compound  symmetry  functional  ω_max(Γ) without LO-TO splitting [cm^-1]  strength of the most intense infrared absorption line normalised to the summed strength of all lines [%]  integrated intensity of the strongest infrared band [km/mol per formula unit]  total IR intensity per unit volume [km/mol per Å³]  frequency of the most intense IR-active mode [cm^-1]
Zn3Mn5O8  R-3m, #166  r2SCAN+U  531  58  6285  64.80  247